DFT results

Calculations on MgCd3SSeTe2 (space group Pmm2, #25) with PET-MAD-S 1.6+D3(BJ) (machine-learned potential) yield a bulk modulus B_0 of 46 GPa. With PET-MAD-S 1.6 (machine-learned potential), we obtain for a neutral Te self-interstitial (Te_i) in WMoTe4 (space group P-3m1, #164) (36-site supercell, all Δμ = 0 relative to the elemental phases) (remark: doubtful: it includes the strain energy of another functional's geometry) a ΔE_f of 2.27 eV. With PBE, we obtain for a (001) slab of TiGeSi (space group C2/c, #15) (slab thickness = 10.9 Å) an average nearest-neighbor distance ⟨d_NN⟩ of 2.565 Å, an extent of the slab's atomic coordinates along the surface normal of 9.140 Å and a minimum nearest-neighbour distance of 2.476 Å. With LDA, we obtain for a neutral Ga vacancy (V_Ga) in AlGaO3 (space group R3c, #161) (simulation box of 40 atoms) a total spin magnetic moment of the cell of 3 Bohr magnetons and a max. atomic spin moment m_s of 0.508 Bohr magnetons. Calculations on a (100) slab of WMoSi4 (space group C2/m, #12) (slab thickness = 8.1 Å) with r²SCAN yield an average DOS within approximately ±0.2 eV of the Fermi level of 0.512 states/eV per atom. With r²SCAN, we obtain for a (100) slab of tetragonal HfO2 (slab thickness = 9.0 Å) an electron affinity of 1.65 eV. Measurements on HfO2 (phase not stated) find an electron affinity of 2.5 eV. Calculations on a (0001) slab of hexagonal VSi2 (slab thickness = 8.5 Å) with PBEsol yield a computed band gap of 0.00 eV. When bulk VSi2 (P6222) is measured, the band gap is 0 eV (a metal, no gap). Calculations on a (11-20) slab of Al5PAs4 (space group R3m, #160) (slab thickness = 8.0 Å) with r²SCAN yield an electron affinity of 4.20 eV.